Crystal, Symmetry, Functional, Volume [Å^3/atom]
Cu1 Mo1 Rh2, "I4/mmm, no. 139", r²SCAN+rVV10, 13.5